Computed values

Compound, System, Method, Remark, Result
"V_O filled by one H in amorphous In-W-O, In:W = 5:1", mean value over the sites, DFT-r2SCAN, a learned potential made the glass; not checked against measurements, "reaction energy per H atom for vacancy filling by H2 gas (negative if favourable), vacancy charge 0 empty and +1 filled, E_F at the conduction band minimum -0.58 eV"
H at V_O in a-InGaSnZnO (In:Ga:Sn:Zn = 2:1:1:2 at.), mean value over the sites, DD-PBE0, a learned potential made the glass; not checked against measurements, "reaction energy per H atom for vacancy filling by H2 gas (negative if favourable), vacancy charge 0 empty and +1 filled, E_F at the conduction band minimum -0.13 eV; reaction energy per H atom for vacancy filling by H2 gas (negative if favourable), vacancy charge +2 empty and +1 filled, E_F at the conduction band minimum -0.48 eV"